Calculations on interstitial B in Pd2Si [P-62m] (most stable site, B next to 2 Si and 3 Pd) with r2SCAN yield an energy quantum of the softest of the three localised boron vibrations with the host held fixed of 51 meV, a second-lowest of the three local vibrational mode energies of B (host atoms fixed) of 51 meV and a highest of the three localised-mode energies of boron (frozen host) of 66 meV. Calculations on the bound B–vacancy pair, with the vacancy on the Si site, in trimolybdenum silicide [Pm-3n] (B in 12-fold Mo coordination) with r2SCAN yield an energy quantum of the softest of the three localised boron vibrations with the host held fixed of 30 meV, a second-lowest of the three local vibrational mode energies of B (host atoms fixed) of 30 meV and a highest of the three localised-mode energies of boron (frozen host) of 30 meV. Calculations on interstitial B diffusion in tantalum nitride [P-62m] (resting state B_N plus kicked-out N, rate-limiting saddle of three-dimensional migration, CN = 1 N, off-lattice host N) with r2SCAN yield an energy quantum of the softest of the three localised boron vibrations with the host held fixed of 89 meV, a second-lowest of the three local vibrational mode energies of B (host atoms fixed) of 89 meV and a highest of the three localised-mode energies of boron (frozen host) of 138 meV. With r2SCAN, we obtain for a B interstitial in Ni2Al3 [P-3m1] (other low-energy configuration (not the ground-state site), B next to 3 Ni and 4 Al, Al host atoms pushed off lattice sites, d = 1.22 Å to nearest ideal Al site) an energy quantum of the softest of the three localised boron vibrations with the host held fixed of 47 meV, a second-lowest of the three local vibrational mode energies of B (host atoms fixed) of 47 meV and a highest of the three localised-mode energies of boron (frozen host) of 57 meV.